formula & space group & system & functional & remark & result \\
\hline
Sr2ScRuO6 & C2/m & (100) surface & band alignment (HSE06, as a correction to r2SCAN+rVV10) & from the mean of two faces 1.8 eV apart; about 1.6 eV less on a face of like energy & HSE06 CBO vs. InP at the lowest-energy facet 0.80 eV \\
(100)-oriented Ta4HfBa3O15 surface & #127 & against: InP & band alignment (HSE06, as a correction to r2SCAN+rVV10) & a learned potential puts a cut that couldn't be used 0.41 J/m² lower & HSE06 CBO vs. InP at the lowest-energy facet 1.06 eV; HSE06 hole injection barrier from InP at the lowest-energy surface 1.32 eV; lowest carrier injection barrier from InP calculated with the HSE06 hybrid functional 1.06 eV \\
(101)-oriented GaMnCuS3 surface & #20 & against: InP & band alignment (HSE06, as a correction to r2SCAN+rVV10) & - & HSE06 CBO vs. InP at the lowest-energy facet 0.51 eV; HSE06 hole injection barrier from InP at the lowest-energy surface 0.70 eV; lowest carrier injection barrier from InP calculated with the HSE06 hybrid functional 0.51 eV \\
2H-BaNiO3 & P63/mmc & (10-10) surface & band alignment (HSE06, as a correction to r2SCAN+U+rVV10) & - & HSE06 CBO vs. InP at the lowest-energy facet 2.18 eV; HSE06 hole injection barrier from InP at the lowest-energy surface -0.35 eV \\